With r²SCAN+rVV10, we obtain for the reaction GeCl4 → GeCl3* + Cl* (opening one of the surface's Si-O bonds) on dehydrated amorphous SiO2 with 1.4 free OH groups per nm² and strained, exposed Si atoms (supercell area of 1.45 nm²) (remark: one patch of a glass that a learned potential made; the slab has a lower form) a Bader charge of the reacting Si atom at the transition state of 3.30 e, a Bader charge of the reacting O atom at the transition state of -1.60 e, a Bader charge of the reacting Ge atom at the transition state of 2.01 e and a Bader charge of the reacting Cl atom at the transition state of -0.56 e.
With r²SCAN+rVV10, we obtain for the reaction WF6 → WF5* + F* at a full inhibitor layer of acetic acid (bound by AcOH + NH2* → C2H3O2* + NH3; 4.3 per nm²), less one molecule per cell, on amorphous Si3N4 with 4.3 NH2 and 4.3 NH per nm² (1.16 nm² cell) (remark: one patch of a glass that a learned potential made; the slab has a lower form) a Bader charge of the reacting Si atom at the transition state of 3.21 e, a Bader charge of the reacting N atom at the transition state of -1.68 e, a Bader charge of the reacting W atom at the transition state of 3.36 e and a Bader charge of the reacting F atom at the transition state of -0.81 e.